When rhombohedral ScBi$_2$FeO$_6$ in R3, #146 (ε$_{biax}$ = +0.75% in the (0001) plane) is calculated with LDA+U (remark: not the ground state), the net moment is 0.50 μB/atom.
When trigonal TaVSn$_2$S$_6$TeSe in P3m1, #156 ((0001) biaxial strain, ε$_∥$ = +2.4%, ε$_⊥$ = 0) is calculated with rVV10, the net moment is 0.10 μB/atom.